Within r²SCAN, Al2 O8 P1 V1 [P1] is found to have a static εr of 4.9.